formula  symmetry  theory  result  experiment
rhabdophane-type cerium(III) phosphate  -  r²SCAN+U  formation energy -3.34 eV per atom  CePO4 (monazite, P21/c): formation enthalpy -1942.6 kJ/mol (298 K)
C11H6O3  C2/c  r²SCAN+rVV10  mean Bader charge (C) 0.27 e; mean Bader charge (H) 0.10 e; mean Bader charge (O) -1.18 e  -
LaAuTe₂  No. 113  r²SCAN+rVV10  field gradient Vzz (La) -8.09 ×10²¹ V/m²; field gradient's asymmetry (La) 0.65; quadrupole coupling size (La) 40.3 MHz; highest NQR line (La) 8.26 MHz; field gradient Vzz (Te) 33.0 ×10²¹ V/m²; field gradient's asymmetry (Te) 0.86  -
ScAlSi2  I-4m2  r²SCAN  absorption of a small sphere in water (400 to 700 nm) 7.2 μm²/μm³; absorption of a small sphere in water (700 to 1350 nm) 2.7 μm²/μm³  -